formula  symmetry  case  functional  remark  substitution energy E_sub [eV]
Ti2ZnN  P63/mmc  Al substituting for Zn, 1 in 8  PET-OMat-S (machine-learned potential)  -  -0.5
orthorhombic Y2PdCuAl4  Amm2  Au-for-Cu substitution, 1 in every 4 substituted  HSE  -  -1.0
monoclinic IrInO4  P21/c  Cl-for-O substitution (next to 2 In and 1 Ir), 1 in every 16 substituted  r2SCAN+rVV10  -  1.9
rhombohedral SnSb2Te4  R-3m  Tl-for-Sn substitution, 1 in every 4 substituted  MACE-MPA-0 (machine-learned potential)  doubtful: it includes the strain energy of another functional's geometry  0.1
SbSeCl  -  N-for-Se substitution in a sheet, 1 in every 10 substituted  GGA-PBEsol  -  2.1
orthorhombic H2MoO3Cl2  Pmn21  Ta-for-Mo substitution, 1 in every 4 substituted  HSE  doubtful: it includes the strain energy of another functional's geometry  -0.9
B2NP  Pmc21  S substituting for P, 1 in 16  GGA-PBEsol  doubtful: the cell isn't fully relaxed  1.4
monoclinic Mg2ZrTiN4  P2/m  Nb-for-Zr substitution, 1 in every 4 substituted  HSE  doubtful: it includes the strain energy of another functional's geometry  1.3
orthorhombic Sr2Au3Sn4Ge  C222  Pt-for-Au substitution (5-fold site), 1 in every 9 substituted  PET-OMat-S (machine-learned potential)  -  -0.7
trigonal Hf2SnSSe5  P3m1  Zr-for-Sn substitution, 1 in every 4 substituted  r2SCAN+D3(BJ)  -  -2.8
tetragonal ordered Ba0.5Sr0.25Ca0.25  P4mm  Cs-for-Ba substitution (next to 8 Ba, 4 Ca and 2 Sr), 1 in every 16 substituted  r²SCAN  -  0.7
HfNi4Al3  R-3m  Ge substituting for Al (8-fold site), 1 in 12  DFT-LDA  doubtful: it includes the strain energy of another functional's geometry  1.2
Rb2H2SeO2Cl4  Cmc21  N substituting for O (3-fold site), 1 in 8  r²SCAN  doubtful: the cell's symmetry or starting geometry may have kept it from a lower structure  4.9
monoclinic Zn2Si2P3As  C2  Sn-for-As substitution, 1 in every 4 substituted  HSE  doubtful: it includes the strain energy of another functional's geometry  2.3
monoclinic ordered Cd0.6Hg0.4Se  Cm  Ag-for-Cd substitution (site 2 of 2), 1 in every 9 substituted  PET-OMat-S+D3(BJ) (machine-learned potential)  -  1.4
tetragonal Mg2TaPd9  P4/mmm  Cd-for-Mg substitution, 1 in every 8 substituted  rev-vdW-DF2  doubtful: it includes the strain energy of another functional's geometry  0.8
P-Ti3AlC  -  vanadium-for-Ti substitution, 1 in every 24 substituted  r2SCAN+D3(BJ)  -  0.8
monoclinic ordered InP0.6As0.4  C2/m  Se-for-P substitution (site 2 of 2), 1 in every 9 substituted  r2SCAN-L  doubtful: it includes the strain energy of another functional's geometry  -1.3
Mo  Im-3m  Si substituting for Mo, 1 in 32  OFR2  doubtful: it includes the strain energy of another functional's geometry  -0.5
orthorhombic CaCu2O3  Pmmn  Pd-for-Cu substitution, 1 in every 16 substituted  r²SCAN  -  0.5
Cu2Al3  P-3m1  Ge substituting for Al (6-fold site), 1 in 18  GGA-PBEsol  -  0.9
A15 Ta3Au  Pm-3n  Be substituting for Au, 1 in 8  r2SCAN+SOC  -  0.4
monoclinic In3Ga3PAs5  Cm  Zn-for-Ga substitution (site 2 of 3), 1 in every 9 substituted  DFT-LDA  doubtful: it includes the strain energy of another functional's geometry  0.6
Si2Se  -  S-for-Se substitution in a sheet, 1 in every 16 substituted  r²SCAN  -  -0.3
hexagonal Sr2FeGa3  P63/mmc  Al-for-Fe substitution, 1 in every 6 substituted  r²SCAN  not the ground state; doubtful  -0.8
MoSi2-type Ti2Pd  -  Y-for-Pd substitution, 1 in every 9 substituted  r2SCAN+SOC  doubtful: it includes the strain energy of another functional's geometry  3.2
tetragonal FePt3  P4/mmm  Nb-for-Fe substitution, 1 in every 8 substituted  GGA-PBEsol  -  -2.1
tetragonal magnesium boronitride  P4/mmm  In-for-B substitution, 1 in every 8 substituted  SOGGA  -  4.7
PbFCl-type calcium hydride chloride  -  Se-for-Cl substitution, 1 in every 16 substituted  MACE-MPA-0 (machine-learned potential)  -  1.2
BaH5O3Br  P4/nmm  F substituting for O (1-fold site), 1 in 12  HSE06+D3(BJ)  doubtful: it includes the strain energy of another functional's geometry  1.9
tetragonal Ca8Bi5S  I-4  In-for-Bi substitution (site 1 of 2), 1 in every 10 substituted  vdW-DF3-opt2  doubtful: it includes the strain energy of another functional's geometry  1.5
stannite-type copper manganese tin selenide  -  Sb-for-Sn substitution, 1 in every 4 substituted  r2SCAN+rVV10  doubtful: it includes the strain energy of another functional's geometry  1.1